First-principles data

When Sn2MnTe4 (space group No. 12) is calculated with GGA-PBEsol, the ΔH_f is -0.1 eV per atom.

When the (010) Rb2WF4Cl2 surface (space group No. 12) (6.2 Å thick film) is calculated with r2SCAN+SOC, the calculated lowest direct bandgap is 0.369 eV.

When Zr2TiCo3Cu6 (space group No. 69) is calculated with r²SCAN, the ΔH_f is -0.1 eV per atom.

We ran optPBE-vdW on the (001) surface of Ti5Mo (space group P-1) (19.8 Å film) and found that its N(E) within ~0.2 eV of E_F is 1.466 states/eV per atom.

We ran HSE on La2Ir4InAs3 (space group P-4m2) and found that its N(E) within ~0.4 eV of E_F is 0.351 states/eV per atom.

We ran v2-sregTM on Sc4AgZn (space group No. 123) and found that its N(E) within ~0.2 eV of E_F is 1.525 states/eV per atom.

We ran r2SCAN+SOC on Hf on the Zr site in YZr2Pt9 (space group No. 123) (1 out of 4) and found that its N(E) within ~0.4 eV of E_F is 0.365 states/eV per atom.

We ran r²SCAN on a neutral Al-on-Ni antisite defect in Heusler HfNi2Al (32-atom host supercell, chemical potentials taken from the elemental phases) and found that its energy of formation is 0.9 eV.

We ran GGA-PBEsol on Mg2SeTe (space group No. 123) and found that its electron effective mass is 0.24 m_0.

When SrYCuSeTe2 (space group Cmcm) is calculated with HSE, the onset energy of strong light absorption (abs. coeff. 10/μm) is 2.933 eV, the 589 nm reflectivity is 26.93 %, the n at 589 nm is 3.151, the optical constant k at λ = 589 nm is 0.130, the n at 193 nm is 2.165 and the optical constant k at λ = 193 nm is 1.889.

We ran r²SCAN on Ag7Cu2 (space group C2/m) (remark: doubtful) and found that its N(E) within ~0.4 eV of E_F is 0.249 states/eV per atom.

When the (11-20) surface of V3CoNi2Si3 (space group P3m1) (5.6 Å film) is calculated with r2SCAN+rVV10, the calculated VBM–CBM gap is 0.0 eV.

When the (10-10) Y2Fe3Si surface (space group No. 194) (13.2 Å thick film) is calculated with HISS (remark: doubtful), the vacuum work function is 2.8 eV.

When a neutral S interstitial in K2AgVS4 (space group No. 15) (32-atom host supercell, chemical potentials taken from the elemental phases) is calculated with r²SCAN, the energy of formation is 0.9 eV.

When a (0001) film of MnPt2Ni9 (about 12 Å thick ({111} on the underlying cubic axes)) is calculated with r²SCAN, the N(E) within ~0.2 eV of E_F is 0.662 states/eV per atom, the spin polarisation near the Fermi level is -66.72 % and the highest spin magnetic moment among all atomic sites is 3.784 μ_B.

When Zn substituting for Mg in BaCaMgAu2 (space group I-4m2) (1 in 5) is calculated with r²SCAN, the ΔE_sub is 0.1 eV.

We ran TM on the (001) Na4SnSe4 surface (space group No. 114) (7.3 Å thick film) and found that its VBM depth below vacuum is 5.7 eV.

When Sc on the Ti site in TiAuAl (space group No. 216) (1 out of 8) is calculated with r²SCAN, the net spin magnetisation per cell is 1 μ_B and the highest spin magnetic moment among all atomic sites is 0.127 μ_B.

We ran BEEF-vdW on La3Pt2NiSn3 (space group No. 189) (remark: doubtful: it includes the strain energy of another functional's geometry) and found that its ΔH_f is -0.9 eV per atom.

We ran r²SCAN on Mg3Zn2Cd4Se9 (space group No. 8) and found that its mean Cd–neighbor distance (4 nearest neighbors) is 2.652 angstrom and its mean Zn–neighbor distance (4 nearest neighbors) is 2.468 angstrom.

We ran GGA-PBEsol on a neutral Ag-on-P antisite defect (3-fold site) in Ca3Ag2Zn2P4 (space group No. 164) (33-atom host supercell, chemical potentials taken from the elemental phases) and found that its energy of formation is 3.1 eV.

We ran HSE on MnFe4PdNi4 (space group No. 99) (remark: doubtful: it includes the strain energy of another functional's geometry) and found that its ΔH_f is -0.2 eV per atom.

We ran HLE17 on Tl3FeCl5 (space group No. 69) and found that its highest spin magnetic moment among all atomic sites is 3.495 μ_B.

We ran r²SCAN on the (110) surface of Ta2Ru3IrAl2 (space group P4mm) (10.8 Å film) and found that its surface energy is 2.2 J/m2.

When the (110) GaTaO4 surface (space group No. 12) (10.8 Å thick film) is calculated with r²SCAN, the surface energy is 0.9 J/m2.

When H on the Ge site (site 3 of 3) in Sn3Ge3Si8 (space group No. 160) (1 out of 9) is calculated with rev-vdW-DF2 (remark: doubtful: it includes the strain energy of another functional's geometry), the ΔE_sub is 1.5 eV.

When the (10-10) MoCo2 surface (space group No. 194) (12.0 Å thick film) is calculated with MS1 (remark: doubtful: it includes the strain energy of another functional's geometry), the surface energy is 2.5 J/m2.

When HfZrTiSiO8 (space group No. 82) is calculated with r²SCAN (remark: doubtful: it includes the strain energy of another functional's geometry), the mixing enthalpy with respect to I-4 HfZrTi2O8 and I-4 HfZrSi2O8 is -5.097 meV atom⁻¹.

We ran PET-OMat-S (machine-learned potential) on a neutral vacancy on the Mg sublattice in Ca4Mg (space group No. 9) (Ca-rich limit, 30-atom supercell) and found that its energy of formation is 0.6 eV.

When the (010) InAl2B2As5 surface (space group No. 8) (7.5 Å thick film) is calculated with BEEF-vdW, the VBM depth below vacuum is 5.4 eV.

When the neutral C interstitial in TiCo2NiSi2 (space group No. 11) (cell size N_atoms = 24) is calculated with r²SCAN, the N(E) within ~0.4 eV of E_F is 0.554 states/eV per atom.

We ran HSE on MgSiPAs (space group No. 9) and found that its mean atomic volume is 22 Å³ per atom.